Simulation summary

Ti<sub>8</sub>V<sub>2</sub>Fe (space group C2/m)
functional: r2SCAN
mean spins by Hirshfeld partitioning (V): 1.91 μB
mean spins by Hirshfeld partitioning (Fe): 1.19 μB

AgMo(SO<sub>4</sub>)<sub>2</sub> (space group C2/m)
functional: r2SCAN+U
energy above the convex hull: 0.0 meV atom⁻¹

La<sub>6</sub>IrBr<sub>10</sub> (space group P-1)
functional: HSE06
calculated energy gap: 0.6 eV

PtVO4 (space group I41md)
functional: r2SCAN
√⟨u²⟩ per Cartesian component for Pt at 0 K: 0.023 Å
√⟨u²⟩ per Cartesian component for V at 0 K: 0.037 Å
√⟨u²⟩ per Cartesian component for O at 0 K: 0.051 Å